{"formula": "AgCuIn2", "sg": "P-6m2", "xc": "DFT-r2SCAN", "average volume per atom [Å³/atom]": 19.2}